Calculated properties

## Cd4Te3S (space group Pmn21)
r²SCAN+rVV10 and r²SCAN results
second-order elastic constant C11: 65.9 GPa
second-order elastic constant C12: 39.9 GPa
second-order elastic constant C13: 33.5 GPa
second-order elastic constant C22: 65.5 GPa
second-order elastic constant C23: 33.0 GPa
second-order elastic constant C33: 77.9 GPa

## In2Cu2Te3S (space group C2)
r²SCAN+rVV10 and r²SCAN results
second-order elastic constant C44: 31.3 GPa
second-order elastic constant C55: 20.6 GPa
second-order elastic constant C66: 32.2 GPa
second-order elastic constant C15: -8.9 GPa
second-order elastic constant C25: -0.2 GPa
second-order elastic constant C35: 8.2 GPa

## RhTaGe (space group F-43m)
r2SCAN meta-GGA results
second-order elastic constant C11: 274 GPa
second-order elastic constant C12: 164 GPa
second-order elastic constant C44: 101 GPa

## Li2ZnSiO4 (space group Pmn21)
r2SCAN meta-GGA results
second-order elastic constant C44: 45.6 GPa
second-order elastic constant C55: 50.2 GPa
second-order elastic constant C66: 45.1 GPa

## CaAlO4B (space group Ccc2)
r2SCAN meta-GGA results
second-order elastic constant C11: 119 GPa
second-order elastic constant C12: 85.4 GPa
second-order elastic constant C13: 62.7 GPa
second-order elastic constant C22: 130 GPa
second-order elastic constant C23: 56.6 GPa
second-order elastic constant C33: 196 GPa

## AlPt2Ti2Sb (space group I-42d)
r2SCAN meta-GGA results
second-order elastic constant C11: 221 GPa
second-order elastic constant C12: 119 GPa
second-order elastic constant C13: 115 GPa
second-order elastic constant C33: 217 GPa
second-order elastic constant C44: 77.9 GPa
second-order elastic constant C66: 76.5 GPa

## LiCdPO4 (space group Pna21)
r2SCAN meta-GGA results
second-order elastic constant C11: 118 GPa
second-order elastic constant C12: 46.5 GPa
second-order elastic constant C13: 71.9 GPa
second-order elastic constant C22: 116 GPa
second-order elastic constant C23: 44.4 GPa
second-order elastic constant C33: 158 GPa

## Nb2O13Se4 (space group Pc)
r2SCAN meta-GGA results
second-order elastic constant C11: 93.9 GPa
second-order elastic constant C12: 5.4 GPa
second-order elastic constant C13: 25.5 GPa
second-order elastic constant C22: 67.4 GPa
second-order elastic constant C23: 8.6 GPa
second-order elastic constant C33: 100 GPa

## Ag2CdSiS4 (space group I-42m)
r2SCAN meta-GGA results
second-order elastic constant C11: 80.0 GPa
second-order elastic constant C12: 58.2 GPa
second-order elastic constant C13: 55.2 GPa
second-order elastic constant C33: 80.5 GPa
second-order elastic constant C44: 19.5 GPa
second-order elastic constant C66: 25.2 GPa

## BN (boron nitride) (space group P-6m2)
r²SCAN+rVV10 and r²SCAN results
second-order elastic constant C11: 932 GPa
second-order elastic constant C12: 206 GPa
second-order elastic constant C13: -0.9 GPa
second-order elastic constant C33: 38.2 GPa
second-order elastic constant C44: 6.5 GPa

## Sc2ZnGeO6 (space group R3)
r2SCAN meta-GGA results
second-order elastic constant C15: -0.1 GPa

## InGa2Sb3 (space group Cc)
r²SCAN+rVV10 and r²SCAN results
second-order elastic constant C46: -8.3 GPa

## Ca5Co2Sc2O12 (space group C2)
r²SCAN+U and HSE06 results
second-order elastic constant C46: 5.6 GPa

## AlRhTiMg (space group F-43m)
r2SCAN meta-GGA results
second-order elastic constant C11: 187 GPa
second-order elastic constant C12: 118 GPa
second-order elastic constant C44: 106 GPa

## ZnCu2SiTe2Se2 (space group Fmm2)
r2SCAN meta-GGA results
second-order elastic constant C44: 38.5 GPa
second-order elastic constant C55: 39.9 GPa
second-order elastic constant C66: 18.6 GPa

## In2Zn3O6 (space group R3m)
r2SCAN meta-GGA results
second-order elastic constant C11: 234 GPa
second-order elastic constant C12: 154 GPa
second-order elastic constant C13: 95.6 GPa
second-order elastic constant C33: 216 GPa
second-order elastic constant C44: 47.3 GPa
second-order elastic constant C14: -5.9 GPa

## Al22Mg7O40 (space group Cm)
r2SCAN meta-GGA results
second-order elastic constant C46: -47.0 GPa

## AlGaZnTe4 (space group I-4)
r²SCAN+rVV10 and r²SCAN results
second-order elastic constant C11: 56.9 GPa
second-order elastic constant C12: 26.7 GPa
second-order elastic constant C13: 28.4 GPa
second-order elastic constant C33: 56.8 GPa
second-order elastic constant C44: 31.3 GPa
second-order elastic constant C66: 31.1 GPa

## Mg2TeSe (space group Cm)
r²SCAN+rVV10 and r²SCAN results
second-order elastic constant C46: 5.1 GPa

## rhombohedral potassium metaniobate (space group R3m)
r2SCAN meta-GGA results
second-order elastic constant C11: 235 GPa
second-order elastic constant C12: 88.7 GPa
second-order elastic constant C13: 62.3 GPa
second-order elastic constant C33: 232 GPa
second-order elastic constant C44: 32.1 GPa
second-order elastic constant C14: -35.2 GPa

## EuNaAsS4 (space group Ama2)
PBEsol+U results
second-order elastic constant C44: 19.2 GPa
second-order elastic constant C55: 15.1 GPa
second-order elastic constant C66: 13.5 GPa

## NiCo4VS8 (space group R3m)
r²SCAN+U and HSE06 results
second-order elastic constant C46: 3.3 GPa

## Zr3Ca5F22 (space group P21212)
r2SCAN meta-GGA results
second-order elastic constant C11: 169 GPa
second-order elastic constant C12: 63.9 GPa
second-order elastic constant C13: 73.3 GPa
second-order elastic constant C22: 147 GPa
second-order elastic constant C23: 66.1 GPa
second-order elastic constant C33: 114 GPa

## Mn4Be3Ge3O12Se (space group P-43n)
r²SCAN+U and HSE06 results
second-order elastic constant C11: 151 GPa
second-order elastic constant C12: 91.8 GPa
second-order elastic constant C44: 47.4 GPa

## Al2GaAs3 (space group Cc)
r2SCAN meta-GGA results
second-order elastic constant C46: -12.8 GPa

## GaAgSeS (space group Cc)
r2SCAN meta-GGA results
second-order elastic constant C46: -2.3 GPa

## HgCd3Se4 (space group Pmn21)
r²SCAN+rVV10 and r²SCAN results
second-order elastic constant C44: 11.5 GPa
second-order elastic constant C55: 11.5 GPa
second-order elastic constant C66: 12.4 GPa

## MgGeF4 (space group C2)
r²SCAN+rVV10 and r²SCAN results
second-order elastic constant C46: -8.0 GPa

## MgNiP2O7 (space group C2)
PBEsol+U results
second-order elastic constant C11: 229 GPa
second-order elastic constant C12: 66.1 GPa
second-order elastic constant C13: 94.2 GPa
second-order elastic constant C22: 216 GPa
second-order elastic constant C23: 118 GPa
second-order elastic constant C33: 224 GPa

## Cd3O2S (space group Cc)
r2SCAN meta-GGA results
second-order elastic constant C46: -10.1 GPa

## RbGeIO6 (space group P312)
r2SCAN meta-GGA results
second-order elastic constant C11: 188 GPa
second-order elastic constant C12: 82.3 GPa
second-order elastic constant C13: 19.4 GPa
second-order elastic constant C33: 60.1 GPa
second-order elastic constant C44: 15.5 GPa
second-order elastic constant C15: -6.5 GPa

## Ba3Pb2B3O9Cl (space group C2221)
r2SCAN meta-GGA results
second-order elastic constant C11: 90.5 GPa
second-order elastic constant C12: 33.0 GPa
second-order elastic constant C13: 46.0 GPa
second-order elastic constant C22: 72.3 GPa
second-order elastic constant C23: 45.4 GPa
second-order elastic constant C33: 85.8 GPa